Simulation summary

TaV2Sn in Ama2 by r²SCAN => first-neighbor distance r(V–V) 2.53 angstrom, first-neighbor distance r(Ta–V) 2.54 angstrom, first-neighbor distance r(V–Sn) 2.81 angstrom
YZnIn in P63mc by r²SCAN => Y 4d contribution to N(E$_F$) in states per eV per Y atom 0.26, Zn 3d contribution to N(E$_F$) in states per eV per Zn atom 0.005, In 5s contribution to N(E$_F$) in states per eV per In atom 0.003, In 5p contribution to N(E$_F$) in states per eV per In atom 0.095
Sn$_3$Se$_3$S in #63 by r²SCAN+rVV10 => V$_{zz}$(S) -14.3 ×10²¹ V/m², asymmetry parameter η of the S EFG tensor 0.29, abs(C$_Q$) for S 24.0 MHz, S NQR frequency ν$_{NQR}$ (highest line) 12.1 MHz
SbPS$_4$ in #11, 121Sb Mössbauer spectrum by r²SCAN+rVV10 => chemical isomer shift of antimony with respect to InSb -6.13 mm/s, antimony nuclear quadrupole coupling e²Qq 7.68 mm/s, V$_{zz}$(Sb) -17.5 ×10²¹ V/m², asymmetry parameter η of the Sb EFG tensor 0.25
ScTiGe in I4/mmm by r²SCAN => R(450 nm) 47 %, R(550 nm) 49 %, R(633 nm) 48 %, R(650 nm) 49 %
intermetallic La$_2$Rh$_2$Al in #71 by r²SCAN => ε$_2$^inter(0.5 eV) 62, ε$_2$^inter(0.75 eV) 45, ε$_2$^inter(1 eV) 32, ε$_2$^inter(1.25 eV) 25, ε$_2$^inter(1.5 eV) 20, ε$_2$^inter(2 eV) 15
Ca$_3$Pd$_9$B$_2$As in #164 by r²SCAN => ħω_p 2.04 eV, root-mean-square Fermi velocity 3.99 ×10⁵ m/s, ρλ 51.4 ×10⁻¹⁶ Ω m², plasma frequency along the direction where it is lowest 1.88 eV, ω$_p$,max 2.11 eV, ρ$_{0λ}$ along the best axis 47.8 ×10⁻¹⁶ Ω m²
intermetallic ThIrGa in #189 by r²SCAN => mean net atomic charge of Th from Bader analysis 1.72 e, mean net atomic charge of Ir from Bader analysis -1.77 e, mean net atomic charge of Ga from Bader analysis 0.05 e
rubidium sodium protactinium telluride (Rb$_2$NaPaTe$_4$) in #10 by r²SCAN + SOC => r2SCAN E$_g$ w/ SOC 0.68 eV
C$_{12}$H$_{18}$N$_2$Zn in #2 by r²SCAN+rVV10 => E$_f$ -0.08 eV/atom
silver bismuth chloride (Ag$_2$BiCl$_5$) in #15 by r²SCAN+rVV10 shifted to the HSE06 gap => n(589 nm) at 32° from c 2.15, principal refractive index at 589 nm (51° from a) 2.19, index of refraction along b at a wavelength of 589 nm 2.23
BiRuO4 in Pc by r²SCAN => electron occupation of the 2p subshell per oxygen atom 4.9, band center ε_2p − E$_{VBM}$ of occupied O states -3.72 eV
Mg2SiSe4 in I-42m by r²SCAN+rVV10 => formation energy relative to the convex hull 53 meV/atom, atomisation energy per atom 3.78 eV/atom, calculated density 3.51 g/cm³
SrPd5Sn2 in Immm by r²SCAN => shear elastic modulus 20.6 GPa, modulus of elasticity 57.8 GPa, Poisson ratio (ν) 0.41, calculated density 8.89 g/cm³, bulk modulus 99.2 GPa, universal elastic anisotropy index 1.3
magnesium beryllium bromide (MgBe$_2$Br$_6$) in #15 by r²SCAN+rVV10 => m$_n$* at 11° to the bc-plane normal 0.34 m₀, m$_e$*[010] 0.36 m₀, conduction-band effective mass at 11° from the c axis 0.50 m₀
barium dysprosium cobalt oxide (BaDyCo$_4$O$_7$) in #36 by r²SCAN+U => conduction-band density-of-states effective mass 9.1 m₀, N$_C$ (300 K) 6.9e+20 per cm³, E(next same-spin CB) − E(lowest CB) 0.00 eV, hole effective mass 4.4 m₀, m$_{dh}$* 7.1 m₀, effective DOS N$_v$ (T = 300 K) 4.8e+20 per cm³